Simulation summary

non-crystalline (ZrO2)0.89(Ta2O5)0.047(SiO2)0.063 was studied in r2SCAN+rVV10 (remark: a learned potential made the glass), where its harmonic vibrational heat capacity per unit mass at 500 K equals 0.524 J g⁻¹ K⁻¹ and its harmonic vibrational heat capacity per unit mass at 600 K equals 0.542 J g⁻¹ K⁻¹.
Within r2SCAN+rVV10, non-crystalline Ag7Sb25Se68 (remark: a learned potential made the glass; this method failed its lab check; its conductivities tend to be low) is found to have a k_AF (T = 300 K) of 0.170 W/m·K and a thermal diffusivity at 300 K of 0.123 mm²/s.